Simulation summary

PBEsol at r2SCAN's lattice predicts that interstitial H next to interstitial O in monoclinic HfO2 in P21/c (charge +1, at a 3-fold site of O, C1 symmetry, local vibrational mode: the highest of 4, mainly a stretch of O-H) has a harm. freq. of 3272 cm⁻¹. r²SCAN gives an O atom (bonded to 3 In; 3.08 Å from the defect) at an O vacancy (charge 0; the missing O was bonded to 3 In and 1 Zn; nearest metals In at 1.3 Å, In at 2.1 Å, Zn at 2.2 Å, In at 2.9 Å and Ga at 3.0 Å) in amorphous InGaZnO4 (remark: not checked against measurements; a learned potential made the glass; with the core hole its sign may differ) an initial-state O 1s binding energy relative to the average for oxygen in the defect-free film of -0.01 eV and a ΔEB(O 1s, initial state) with respect to the same site in the defect-free cell of 0.10 eV. optB88-vdW//r2SCAN+rVV10 gives the reaction O-[C3H9Si]* + MoCp2H2 → O-MoH(C5H5)2* + [C3H9Si]H (MoCp2H2 = bis(cyclopentadienyl)dihydridomolybdenum) at a full inhibitor layer of (dimethylamino)trimethylsilane (bound by SiMe3(NMe2) + H* → SiC3H9* + C2H7N; 2.8 per nm²) on amorphous SiO2 surface with an OH density of 4.1 nm⁻² (1.45 nm² cell) (remark: not checked against measurements; a spectator ligand has slipped on or left its metal; one patch of a glass that a learned potential made; the slab has a lower form) a transition-state energy referenced to the reactants at infinite separation of 2.72 eV and an activation barrier relative to the adsorbed state of 3.52 eV. r2SCAN+rVV10 predicts that the reaction Hf(NMe2)4 → Hf(NMe2)3* + NMe2* (Hf(NMe2)4 = tetrakis(dimethylamido)hafnium) at a full inhibitor layer of benzenethiol (bound by PhSH → C6H5* + S* + ½ H2; 1.9 per nm²) on bare (0001) face of ruthenium (1.57 nm² cell) (remark: not checked against measurements; the inhibitors move aside, over an unknown barrier) has an energy change of reaction from isolated reactants to adsorbed products of 0.09 eV.